| Compound | Symmetry | Method | V/N [Å³ per atom] |
|---|---|---|---|
| HfNb<sub>2</sub>CrC<sub>4</sub> | No. 160 | r2SCAN | 11.0 |